DFT results

With HSE06, we obtain for a defect pair of a Mg substitutional on Ga and an O substitutional on P in zinc-blende gallium monophosphide [F-43m] (charge -1, spin 1/2, about Cs symmetry, nucleus: P with 4 Ga at 2.35 to 2.36 Å, 5.95 Å from the atom with the most spin, mean of 2 alike) (remark: the isotropic part lacks core polarization) an A$_{iso}$(³¹P) of 63.9 MHz and a dipolar ³¹P hyperfine coupling T (A∥ = A$_{iso}$ + 2T) of 5.61 MHz.